Simulation summary

(10-10) hcp Ag surface [P6_3/mmc], film thickness 9.9 Å | PET-MAD-S 1.6 (machine-learned potential) | surface energy 0.95 J/m2 [experiment: Ag (Fm-3m): mean surface energy = 1.14 J/m²]
(010) monoclinic MgSn2O3 surface [P2_1/m], film thickness 6.0 Å | PBE | surface energy 0.47 J/m2
(100) orthorhombic PtNi2Al3 surface [Cmmm], film thickness 6.2 Å | SevenNet-0 (machine-learned potential) | surface energy 1.11 J/m2
(010) monoclinic ordered In0.25Ga0.25Al0.5P surface [Cm], film thickness 7.9 Å | MACE-MPA-0 (machine-learned potential) | surface energy 0.69 J/m2
bct Sn [I4/mmm], (110) surface, 20.1 Å film | PBEsol (remark: doubtful: it includes the strain energy of another functional's geometry) | surface energy 0.48 J/m2 [experiment: Sn (I41/amd): mean surface energy = 0.685 J/m² (at the melting point)]
Hg2SeTe [R3m], (11-20) surface, 11.2 Å film | PET-MAD-S 1.6 (machine-learned potential) | surface energy 0.18 J/m2
(100) tetragonal ordered InP0.2As0.8 surface [I-4m2], film thickness 6.5 Å | PBE | surface energy 0.51 J/m2
cubic Cs3AlF6 [Fm-3m], (110) surface, 6.5 Å film | LDA (remark: doubtful: it includes the strain energy of another functional's geometry) | surface energy 0.33 J/m2
MgAg3 [I4/mmm], (100) surface, 4.1 Å film | PET-OMAD-S (machine-learned potential) | surface energy 1.12 J/m2
ZrVC2 [P4/mmm], (110) surface, 4.4 Å film | PET-OMat-S (machine-learned potential) | surface energy 1.12 J/m2
(100) zircon-type ThGeO4 surface, film thickness 10.9 Å | r2SCAN | surface energy 0.86 J/m2
(10-10) trigonal KAgBr2 surface [P-3m1], film thickness 7.3 Å | SevenNet-l3i5 (machine-learned potential) | surface energy 0.08 J/m2
(10-11) hexagonal ZrCo6Ge6 surface [P6/mmm], film thickness 7.6 Å | PBE | surface energy 1.47 J/m2
(10-10) B4 MgSe surface, film thickness 11.0 Å | LDA (remark: doubtful: it includes the strain energy of another functional's geometry) | surface energy 0.57 J/m2
(100) tetragonal ordered Ga0.8Al0.2N surface [I-4], film thickness 10.6 Å | PBE (remark: doubtful: it includes the strain energy of another functional's geometry) | surface energy 3.30 J/m2
(010) orthorhombic Ti3CN2 surface [Cmmm], film thickness 6.4 Å | PBEsol | surface energy 1.67 J/m2
(110) tetragonal TiWRu2 surface [P4/mmm], film thickness 10.4 Å | r2SCAN (remark: doubtful: it includes the strain energy of another functional's geometry) | surface energy 2.60 J/m2
(100) tetragonal BaCdPF surface [P4/nmm], film thickness 6.6 Å | r2SCAN+D3(BJ) | surface energy 0.91 J/m2
(001) tetragonal Rb2CaH4 surface [I4/mmm], film thickness 21.9 Å | LDA (remark: doubtful: it includes the strain energy of another functional's geometry) | surface energy 0.19 J/m2
(110) tetragonal TiNbC2 surface [P4/mmm], film thickness 11.0 Å | WC (remark: doubtful: it includes the strain energy of another functional's geometry) | surface energy 1.69 J/m2
(001) rock-salt AgCl surface [Fm-3m], film thickness 11.2 Å | PBE | surface energy 0.13 J/m2
(100) orthorhombic VTaO4 surface [Cmmm], film thickness 6.6 Å | LDA (remark: doubtful: it includes the strain energy of another functional's geometry) | surface energy 1.24 J/m2
(110) tetragonal ordered Nb0.5Ta0.5C surface [P4/mmm], film thickness 6.7 Å | PBE | surface energy 1.58 J/m2
(001) orthorhombic TiMo2Si6 surface [C222], film thickness 6.5 Å | r2SCAN | surface energy 2.19 J/m2
(001) monoclinic GdGaO3 surface [C2/m], film thickness 11.6 Å | PBEsol | surface energy 1.72 J/m2
FeCu3 [P4/mmm], (110) surface, 7.2 Å film | LDA (remark: doubtful: it includes the strain energy of another functional's geometry) | surface energy 2.51 J/m2
(11-20) hexagonal NiFe surface [P-6m2], film thickness 6.2 Å | PBEsol | surface energy 2.62 J/m2
(100) orthorhombic Ga3PAs2 surface [Imm2], film thickness 7.9 Å | r2SCAN (remark: doubtful: it includes the strain energy of another functional's geometry) | surface energy 0.76 J/m2
BaSe2 [C2/c], (010) surface, 4.8 Å film | LDA | surface energy 0.54 J/m2
KLiNb2Se4 [P-3m1], (11-20) surface, 5.3 Å film | PBEsol | surface energy 0.94 J/m2
(001) rock-salt CsI surface, film thickness 15.6 Å | PBE | surface energy 0.10 J/m2
MoN [P63/mmc], (11-20) surface, 5.7 Å film | vdW-DF-cx (remark: doubtful: it includes the strain energy of another functional's geometry) | surface energy 2.90 J/m2